Relaxed structures from a DFT study of the gas-phase ligand exchange Ti(N(CH3)2)3Cp + Zn(C2H5)2 → Ti(N(CH3)2)2(C2H5)Cp + Zn(N(CH3)2)(C2H5)

They can include metastable forms and fragments. Learned potentials proposed many of the starting structures.

A free molecule (11 C, 22 H, 2 N and 1 Ti atoms, singlet), relaxed in ωB97X-D3(BJ):
36
pbc="F F F"
Ti 0.017 -0.134 0.239
C 1.884 -0.687 -0.599
H 2.549 -1.113 0.175
H 2.333 0.283 -0.883
C 1.817 -1.604 -1.822
H 1.385 -2.588 -1.579
H 1.181 -1.169 -2.611
H 2.809 -1.792 -2.272
C -0.251 1.418 -2.036
H 0.617 1.783 -1.469
H -0.911 2.284 -2.235
H 0.116 1.043 -3.011
N -0.961 0.377 -1.3
C -2.12 -0.072 -2.035
H -2.684 -0.828 -1.476
H -1.832 -0.515 -3.009
H -2.806 0.77 -2.251
C 1.446 1.495 2.165
H 2.129 2.36 2.058
H 2.067 0.588 2.106
H 1.003 1.543 3.182
N 0.438 1.495 1.127
C -0.381 2.687 1.14
H 0.228 3.598 0.978
H -0.908 2.813 2.108
H -1.143 2.638 0.349
C -1.125 -0.894 2.165
H -1.396 -0.159 2.923
C 0.093 -1.608 2.094
H 0.925 -1.526 2.793
C 0.064 -2.422 0.932
H 0.86 -3.085 0.599
C -1.171 -2.209 0.282
H -1.483 -2.666 -0.656
C -1.903 -1.253 1.037
H -2.885 -0.849 0.791

The reactants' complex (15 C, 33 H, 3 N, 1 Ti and 1 Zn atoms, singlet), relaxed in ωB97X-D3(BJ):
53
pbc="F F F"
Ti -0.286 -0.819 -0.864
C -1.112 -1.078 2.144
H -1.9 -1.856 2.166
H -0.144 -1.541 2.358
H -1.319 -0.374 2.969
N -1.091 -0.37 0.868
C -2.229 0.557 0.824
H -3.184 0.009 0.933
H -2.165 1.293 1.641
H -2.26 1.106 -0.123
C -2.98 -1.174 -1.854
H -3.826 -0.501 -2.089
H -3.088 -2.081 -2.483
H -3.081 -1.48 -0.802
N -1.709 -0.514 -2.078
C -1.486 -0.211 -3.476
H -0.461 0.152 -3.637
H -2.184 0.569 -3.833
H -1.633 -1.104 -4.117
C 2.264 0.8 -1.621
H 2.835 -0.045 -1.223
H 2.382 0.82 -2.722
H 2.724 1.723 -1.223
N 0.859 0.724 -1.243
C 0.186 1.951 -1.683
H 0.263 2.066 -2.78
H 0.642 2.838 -1.215
H -0.876 1.94 -1.415
C 0.619 -2.822 0.131
H 0.649 -2.971 1.207
C -0.451 -3.174 -0.731
H -1.399 -3.618 -0.427
C -0.076 -2.831 -2.052
H -0.683 -2.971 -2.946
C 1.205 -2.228 -1.998
H 1.756 -1.821 -2.846
C 1.636 -2.236 -0.645
H 2.57 -1.842 -0.252
Zn 0.845 0.977 1.118
C 2.312 -0.16 1.896
H 3.201 -0.116 1.236
H 2.063 -1.233 1.97
C 2.708 0.354 3.291
H 3.01 1.414 3.261
H 1.863 0.295 3.999
H 3.547 -0.207 3.746
C 0.157 2.823 1.48
H -0.732 3.077 0.876
H 0.932 3.55 1.167
C -0.155 3.047 2.968
H -0.945 2.365 3.331
H -0.498 4.074 3.197
H 0.728 2.856 3.601
